Simulation summary

compound & space group & case & functional & result & experiment \\
\hline
PbBi$_2$Se$_4$ & R$\bar{3}$m & spin-unpolarized & r2SCAN+rVV10 & density 7.70 g/cm³; cohesive energy 3.22 eV/atom & - \\
CaSiN$_2$ & Pbca & - & r2SCAN meta-GGA & density 3.33 g/cm³; energy above competing phases 17 meV/atom; cohesive energy 5.51 eV/atom & - \\
CoGaB$_2$O$_6$ & C2/c & - & r2SCAN+U & density 5.29 g/cm³; energy above competing phases 41 meV/atom & - \\
Ca2PbGeTe4 & Cmmm & - & r2SCAN+rVV10 & density 5.81 g/cm³; energy above competing phases 36 meV/atom; cohesive energy 3.77 eV/atom & - \\
NdPaO$_4$ & I4$_1$/amd & - & r2SCANh & density 8.97 g/cm³; energy above competing phases 25 meV/atom & - \\
Ra$_3$GaN$_3$ & P6$_3$/m & - & r2SCAN meta-GGA & density 7.42 g/cm³; energy above competing phases -15 meV/atom; cohesive energy 3.61 eV/atom & - \\
Fe$_8$Os$_5$Ir$_3$Al$_{31}$ & Pmm2 & - & r2SCAN meta-GGA & density 7.40 g/cm³; energy above competing phases 61 meV/atom; cohesive energy 4.92 eV/atom & - \\
CsTlP$_2$S$_6$ & Imm2 & - & r2SCAN meta-GGA & density 3.41 g/cm³; energy above competing phases 6 meV/atom; cohesive energy 3.35 eV/atom & - \\
Ga$_5$SbTe$_2$ & I$\bar{4}$2m & - & r2SCAN+rVV10 & density 5.36 g/cm³; cohesive energy 3.08 eV/atom & - \\
RuPo$_2$ & Pa$\bar{3}$ & - & r2SCAN meta-GGA & density 11.51 g/cm³; cohesive energy 3.59 eV/atom & - \\
NiNbVO$_6$ & C2/m & - & r2SCAN meta-GGA & density 5.13 g/cm³; energy above competing phases 40 meV/atom; cohesive energy 6.01 eV/atom & - \\
SnIrO4 & Cmmm & - & r2SCAN meta-GGA & density 9.04 g/cm³; energy above competing phases 94 meV/atom; cohesive energy 4.94 eV/atom & - \\
TcGa2Sn & P-421m & - & r2SCAN+rVV10 & density 7.60 g/cm³; energy above competing phases -5 meV/atom; cohesive energy 4.26 eV/atom & - \\
Sc$_2$ZrRu$_3$ & P$\bar{3}$m1 & - & r2SCAN meta-GGA & density 8.07 g/cm³; energy above competing phases 0 meV/atom; states at Fermi level 0.52 per eV per atom & - \\
ordered TlScTe$_{1.5}$Se$_{0.5}$ & R$\bar{3}$m & - & r2SCAN meta-GGA & density 6.52 g/cm³; energy above competing phases 25 meV/atom; cohesive energy 3.85 eV/atom & - \\
Cd$_4$Te$_3$I$_2$ & I$\bar{4}$m2 & - & rev-vdW-DF2 & density 5.36 g/cm³; energy above competing phases 9 meV/atom & - \\
Tl2HgSnS4 & I-42m & - & r2SCAN meta-GGA & density 6.74 g/cm³; energy above competing phases 16 meV/atom; cohesive energy 2.89 eV/atom & density = 6.876 g/cm³ (tetragonal, calculated from X-ray cell) \\
FeAlN$_2$ & P$\bar{4}$m2 & - & r2SCAN meta-GGA & density 4.29 g/cm³; energy above competing phases 27 meV/atom; cohesive energy 5.32 eV/atom & - \\
BaLaThCu$_2$AuBi$_4$ & Cc & - & r2SCAN meta-GGA & density 10.18 g/cm³; energy above competing phases 52 meV/atom; cohesive energy 3.92 eV/atom & - \\
YTa$_2$NbO$_6$ & Cm & - & r2SCAN meta-GGA & density 8.26 g/cm³; energy above competing phases 265 meV/atom; cohesive energy 7.11 eV/atom & - \\
ordered K$_{0.5}$Na$_{0.5}$NiO$_2$ & P1 & - & r2SCAN+U & density 3.69 g/cm³; energy above competing phases 53 meV/atom & - \\
FeB$_4$ & P4$_2$/nmc & - & r2SCAN meta-GGA & density 4.91 g/cm³; cohesive energy 5.83 eV/atom & - \\
K3InP2 & Ibam & - & r2SCAN+rVV10 & density 2.64 g/cm³; energy above competing phases -21 meV/atom; cohesive energy 2.61 eV/atom & density = 2.58 g/cm³ (orthorhombic, X-ray density) \\
tapiolite-(Mn) (MnTa$_2$O$_6$) & - & - & r2SCAN+U & density 8.00 g/cm³; energy above competing phases 10 meV/atom & MnTa2O6 (columbite, Pbcn): density = 8.02 g/cm³ (X-ray density) \\